First-principles data

Crystal, Symmetry, Case, Method, Result
Tl2PtHfS4, "I4/mcm, no. 140", -, PBE, density 7.36 g/cm³; energy above competing phases 101 meV/atom; cohesive energy 4.29 eV/atom
RhSeCl, "P6_3mc, no. 186", -, r²SCAN+rVV10, density 5.85 g/cm³; energy above competing phases -56 meV/atom; cohesive energy 4.04 eV/atom
CsCuF6, "R-3, no. 148", -, r²SCAN+rVV10, density 4.15 g/cm³; energy above competing phases 26 meV/atom; cohesive energy 2.96 eV/atom
Li2SrGeO4, "Pmn2_1, no. 31", -, r2SCAN, density 4.07 g/cm³; cohesive energy 4.94 eV/atom
Zr2Fe12P7, "P-6, no. 174", -, r2SCAN, density 7.21 g/cm³; cohesive energy 4.89 eV/atom; states at Fermi level 0.26 per eV per atom
Cs2InF5, "Cmmm, no. 65", -, r2SCAN, density 4.60 g/cm³; cohesive energy 3.97 eV/atom
Mg3Hg2Ga, "Pmma, no. 51", -, r2SCAN, density 7.55 g/cm³; energy above competing phases 26 meV/atom; cohesive energy 1.66 eV/atom; states at Fermi level 0.31 per eV per atom
Ca2MgGaN3, "Cm, no. 8", -, LDA, density 3.77 g/cm³
CrAl4, "Im-3m, no. 229", without spin polarization, r2SCAN, density 2.92 g/cm³; cohesive energy 3.52 eV/atom
SrSnSe2, C2/c, -, r²SCAN+rVV10, density 5.10 g/cm³; energy above competing phases 32 meV/atom; cohesive energy 4.10 eV/atom
BeC2N3Te, "C2/m, no. 12", -, r²SCAN+rVV10, density 3.17 g/cm³; energy above competing phases 432 meV/atom; cohesive energy 5.12 eV/atom; states at Fermi level 0.09 per eV per atom
Zn2Ga2Te3Cl4, P1, -, r²SCAN+rVV10, density 4.13 g/cm³; cohesive energy 2.94 eV/atom
Mg3In2N, R-3m, -, r2SCAN, density 4.66 g/cm³; energy above competing phases 47 meV/atom; cohesive energy 2.86 eV/atom; states at Fermi level 0.18 per eV per atom
Li5NdB16O28, P1, -, r2SCAN, density 2.76 g/cm³; energy above competing phases 36 meV/atom
Sc2CI2, "R-3m, no. 166", -, r²SCAN+rVV10, density 5.10 g/cm³; energy above competing phases 24 meV/atom; cohesive energy 4.91 eV/atom
BaSn4Te3S2, "R-3m, no. 166", -, r2SCAN, density 5.67 g/cm³; cohesive energy 3.47 eV/atom
RbTi2N3, "P-3m1, no. 164", -, r2SCAN, density 5.02 g/cm³; cohesive energy 5.41 eV/atom
Sc2FeH2, "I4/mmm, no. 139", -, r2SCAN, density 3.94 g/cm³; energy above competing phases 156 meV/atom; cohesive energy 3.82 eV/atom; states at Fermi level 0.73 per eV per atom
N3O5F, "P1, no. 1", -, r²SCAN+D4, density 1.93 g/cm³; energy above competing phases 39 meV/atom
Sc2RuZn, Fm-3m, -, r2SCAN, density 6.19 g/cm³; energy above competing phases 45 meV/atom; cohesive energy 4.47 eV/atom; states at Fermi level 0.50 per eV per atom
VSi, "P2_13, no. 198", -, r2SCAN, density 5.02 g/cm³; energy above competing phases 104 meV/atom; cohesive energy 5.12 eV/atom; states at Fermi level 0.42 per eV per atom
Na3HO, "R-3m, no. 166", -, rev-vdW-DF2, density 1.88 g/cm³; energy above competing phases 34 meV/atom
Ca4GeS5, I4, -, r2SCAN, density 2.86 g/cm³; cohesive energy 4.68 eV/atom
Ca5Hf2Ta2N8, "P-3m1, no. 164", -, r²SCAN+rVV10, density 7.46 g/cm³; energy above competing phases 50 meV/atom; cohesive energy 6.23 eV/atom; states at Fermi level 0.28 per eV per atom
BaInBi, "P-3m1, no. 164", -, r²SCAN+rVV10, density 6.86 g/cm³; energy above competing phases 55 meV/atom; cohesive energy 3.23 eV/atom; states at Fermi level 0.02 per eV per atom
LaPt3Si, "P4mm, no. 99", -, r2SCAN, density 13.33 g/cm³; energy above competing phases -51 meV/atom; cohesive energy 6.30 eV/atom; states at Fermi level 0.62 per eV per atom
TlSr2SbO6, "R-3, no. 148", -, r2SCAN, density 7.07 g/cm³; energy above competing phases 14 meV/atom; cohesive energy 4.64 eV/atom
LiSr(CO3)F, "P-6, no. 174", -, r²SCAN+rVV10, density 3.56 g/cm³; energy above competing phases 56 meV/atom; cohesive energy 5.61 eV/atom
Hg3SnF6, P-1, -, r²SCAN+rVV10, density 8.13 g/cm³; cohesive energy 3.04 eV/atom
CICl3, "R3m, no. 160", -, r²SCAN+D4, density 2.55 g/cm³; energy above competing phases 212 meV/atom
LaOI, P4/nmm, -, rev-vdW-DF2, density 5.96 g/cm³; energy above competing phases -170 meV/atom
TaTc2Ga, "Fm-3m, no. 225", -, PBEsol, density 12.51 g/cm³; states at Fermi level 1.09 per eV per atom